Calculated properties

An O atom (bonded to 2 Al at 1.76 Å and 1 In at 2.15 Å; 4.3 Å from the defect's centre; 1.3 Å into the amorphous Al2O3 from the interface) at an In dangling bond (backed by two P and one O) (charge 0; spin moment 1 μB; 0.4 Å into the InP from the interface) in a stack of overlayer of Al2O3 on (001)-oriented InP terminated by indium atoms was studied in HSE06 ΔSCF (remark: atoms' shifts narrowly missed their lab check; one small model of the interface; the mean of any spin-split line), where its O 1s binding energy shift with respect to the same atom without the defect equals 0.04 eV. A surface O atom (bonded to H and 2 La; accepting an H bond from O, donating an H bond to O; 0.4 Å below the adsorbate-free surface's top heavy atom) beside the adsorbed product of the step OH* + H2O2 → OOH* + H2O on hydroxylated hexagonal La2O3(0001) with a surface OH concentration of 10.0 × 10¹⁴ cm⁻² (at a coverage of 0.83/nm²) was studied in PBEsol ΔSCF on r²SCAN+rVV10 geometries (remark: its lab check passed, but had no case like this; one of several forms of this termination; the surface is metastable, as it has a lower form; the substrate's O line converged slowly; the product may have lower forms; a little less sure, as it converged slowly), where its O 1s BE shift from the substrate signal equals 2.12 eV. An O atom (bonded to C, and to Ga of the surface) of intact adsorbed acetylacetone (enol) on clean GaN(10-10) surface (at a coverage of 1.01/nm²) was studied in PBEsol ΔSCF on r²SCAN+rVV10 geometries (remark: not checked against measurements; at best metastable, as a reacted form is lower), where its core-level shift (CLS) of O 1s with respect to O bound to C in the free acetylacetone molecule equals -0.52 eV. An O atom (of a hydroxyl; neighbours Ga at 1.88 Å (which has 4 O), Zn at 1.96 Å (4 O); H at 0.993 Å; 0.99 Å from the defect) at interstitial H (charge +1; as a hydroxyl; nearest metals Zn at 2.4 Å, Ga at 2.4 Å, Zn at 2.5 Å, Zn at 2.7 Å and Ga at 2.9 Å) in amorphous Ga-Zn oxide (Ga:Zn = 1:2) was studied in r²SCAN ΔSCF (remark: a learned potential made the glass; without the cell's charged background, about 0.2 eV higher per unit of positive charge), where its O 1s XPS binding energy shift vs. the mean over O atoms in the defect-free film equals 0.97 eV. Within HSE06 ΔSCF, an O atom (bonded to 3 Hf at 1.97 to 2.09 Å; 3.8 Å from the defect's centre; 3.2 Å into the amorphous HfO2 from the other interface) at an O vacancy (charge +1; spin moment 1 μB; 5.5 Å into the amorphous HfO2 from the interface) in a stack of HfO2 on SiO2 (both amorphous) (remark: atoms' shifts narrowly missed their lab check; one small model of the interface; the mean of any spin-split line) is found to have an E_B − ⟨E_B⟩ for O 1s (average taken inside the amorphous HfO2 without the defect) of -0.07 eV. The O atom (of those within 4 Å) whose 1s level changes most at an O vacancy holding two H (charge 0) in a-InGaZnO (In:Ga:Zn = 2:1:1) was studied in LAK ΔSCF on r²SCAN geometries (remark: not checked against measurements; a learned potential made the glass; some sites include a lasting rearrangement of the glass), where its site-averaged O 1s CLS (8 sites, site BE minus mean O BE in the defect-free film) equals 0.01 eV, its E_b(O 1s, lowest of 8 sites) − E_b(O 1s, defect-free film mean) equals -0.54 eV, its O 1s core-level binding energy shift relative to the O average in the defect-free film (maximum over 8 sites) equals 0.63 eV and its intersite spread in the chemical shift of the O 1s photoelectron binding energy (1σ, 8 sites) equals 0.37 eV. Within r²SCAN ΔSCF on HSE06 geometries, an O atom (bonded to 2 Si at 1.63 to 1.70 Å with an angle of 132°; 1.6 Å from the defect's centre; 0.7 Å into the amorphous Si3N4 from the interface) at a regular Si atom (as a self-trapping site) (charge -2; 1.0 Å into the amorphous Si3N4 from the interface) in a stack of SiO2/Si3N4 interface (remark: atoms' shifts narrowly missed their lab check; one small model of the interface; a lower structure may be missing; includes this model's interface dipole) is found to have an E_B − ⟨E_B⟩ for O 1s (average taken inside the amorphous SiO2 without the defect) of -2.45 eV. Within PBEsol ΔSCF on HSE06 geometries, an O atom (bonded to 1 Si at 1.63 Å and 1 Hf at 1.96 Å with an angle of 128°; 4.2 Å from the defect's centre; 2.0 Å into the amorphous SiO2 from the SiO2/HfO2 interface nearest the channel's upper face) at a Si dangling bond (backed by two Si and one Ge) with added Cl (charge 0; 0.5 Å into the amorphous SiO2 from the Si0.75Ge0.25/SiO2 interface at the channel's upper face) in a stack of HfO2/SiO2/strained-Si0.75Ge0.25(001) stack (Si in-plane lattice parameter) (remark: atoms' shifts narrowly missed their lab check; one small model of the interface; the alloy is an ordered stand-in; without the defect, a final state kept from drawing electrons into an empty level; a final state kept from drawing electrons into an empty level) is found to have an O 1s binding energy shift with respect to the same atom without the defect of -0.09 eV, an O 1s ΔBE, initial-state part (with defect minus without, same atom) of -0.04 eV and a final-state (screening) contribution to the O 1s binding energy shift relative to the same atom in the defect-free structure of -0.05 eV. Within HSE06 ΔSCF on r²SCAN geometries, an O atom (neighbours Zn at 1.91 Å (which has 4 O), Zn at 2.05 Å (5 O), In at 2.16 Å (5 O), In at 2.42 Å (5 O); 2.99 Å from the defect) at an O vacancy holding two H (charge 0; as two H on metals; the missing O was bonded to 2 In and 2 Zn; nearest metals Zn at 1.8 Å, In at 2.2 Å, In at 2.4 Å, Zn at 2.6 Å and Ga at 3.3 Å) in amorphous In-Ga-Zn oxide (In:Ga:Zn = 1:1:2) (remark: not checked against measurements; a learned potential made the glass) is found to have an O 1s XPS binding energy shift vs. the mean over O atoms in the defect-free film of -0.69 eV. Within HSE06 ΔSCF on r²SCAN geometries, an O atom (neighbours Zn at 1.87 Å (which has 3 O), Zn at 1.89 Å (4 O), Zn at 1.89 Å (4 O), Zn at 2.20 Å (5 O); 3.66 Å from the defect) at an O vacancy (charge +2; the missing O was bonded to 4 Zn; nearest metals Zn at 2.3 Å, Zn at 2.4 Å, Zn at 2.6 Å, Zn at 3.3 Å and Zn at 3.4 Å) in amorphous Ga-Zn-O with Ga:Zn = 1:5 (remark: not checked against measurements; a learned potential made the glass; without the cell's charged background, about 0.2 eV higher per unit of positive charge) is found to have an O 1s XPS binding energy shift vs. the mean over O atoms in the defect-free film of 0.61 eV. An O atom (neighbours Ga at 1.83 Å (which has 4 O), In at 2.11 Å (6 O), In at 2.19 Å (6 O)) in a-InGaZnO (In:Ga:Zn = 2:3:1) (non-defective cell, melt-quench realization 3) was studied in LAK ΔSCF on r²SCAN geometries (remark: not checked against measurements; a learned potential made the glass), where its O 1s XPS binding energy shift vs. the mean over O atoms in the defect-free film equals -0.60 eV. Within PBEsol ΔSCF on HSE06 geometries, an O atom (bonded to 3 Al at 1.77 to 1.87 Å; 2.4 Å from the defect's centre; 5.3 Å into the amorphous Al2O3 from the other interface) at an O vacancy (charge 0; 5.2 Å into the amorphous Al2O3 from the interface) in a stack of Al2O3 on InGa3Zn2O8 (both amorphous) (remark: atoms' shifts narrowly missed their lab check; one small model of the interface) is found to have an O 1s binding energy shift with respect to the same atom without the defect of -0.02 eV, an O 1s ΔBE, initial-state part (with defect minus without, same atom) of 0.35 eV and a final-state (screening) contribution to the O 1s binding energy shift relative to the same atom in the defect-free structure of -0.37 eV.